Calculated properties

rev-vdW-DF2 predicts that the band of the C-C stretch of CH3 bonded to C (mixed with the rock of CH3 bonded to C; the higher in wavenumber of 2 such; one mode per cell) at the reacting site after the step Si-H* + Hf(NEtMe)4 → Si-NEtMe* + HfH(NEtMe)3 on Si(100)-(2×1), with one H on each dimer atom (1.2 nm² cell) (remark: not checked against measurements; the product may have lower forms) has an IR intensity per cell from the dynamic dipole normal to the surface of 0.1 km/mol. DFT (PBEsol) gives the band of the scissor of OH2 bonded to Y (one mode per cell) at the reacting site after the step Y-O-H* + HfCl4 → Y-O-HfCl3* + HCl (earlier: YCp3 binds at O-H and loses Cp as CpH, then H2O replaces the grafted group's Cp with OH, releasing CpH (twice)) on (101) surface of α-cristobalite SiO2 with 4.9 Q³ silanols/nm² (lateral cell size 1.6 nm²) (remark: not checked against measurements; another conformer than in r2SCAN+rVV10; one OH had gained or lost an atom beforehand, which the equation doesn't show; the product may have lower forms) an IR intensity per cell from the dynamic dipole normal to the surface of 14 km/mol.